Calculated properties

Formula & Case & Theory & Remark & Result \\
\hline
single gas-phase pair of neutral La and Re atoms & lowest state found, E(AB) − E(A) − E(B) & scalar-relativistic Hartree-Fock & not checked against measurements & E_int at R = 0.4 Å 8857.0 eV; E_int at R = 0.45 Å 6146.9 eV; E_int at R = 0.5 Å 4421.4 eV; E_int at R = 0.6 Å 2438.7 eV; E_int at R = 0.7 Å 1402.5 eV; E_int at R = 0.8 Å 837.2 eV \\
single gas-phase pair of neutral Ta and Hg atoms & lowest state found, E(AB) − E(A) − E(B) & scalar-relativistic PBE0 & not checked against measurements; lacks spin-orbit coupling, which matters here & E_int at R = 1.2 Å 129.3 eV; E_int at R = 1.3 Å 84.27 eV; E_int at R = 1.4 Å 55.61 eV; E_int at R = 1.5 Å 37.03 eV; E_int at R = 1.6 Å 24.76 eV; E_int at R = 1.8 Å 11.02 eV \\
an isolated pair of neutral La and Pb atoms & lowest electronic state found, relative to the separate atoms & scalar-relativistic ωB97M-V & not checked against measurements & E_int at R = 0.4 Å 9612.2 eV; E_int at R = 0.45 Å 6766.6 eV; E_int at R = 0.5 Å 4916.5 eV; E_int at R = 0.6 Å 2709.8 eV; E_int at R = 0.7 Å 1572.3 eV; E_int at R = 0.8 Å 962.0 eV \\
an isolated pair of neutral Os and Tl atoms & lowest electronic state found, relative to the separate atoms & scalar-relativistic PBE0 & not checked against measurements & E_int at R = 1 Å 351.2 eV; E_int at R = 1.1 Å 223.9 eV \\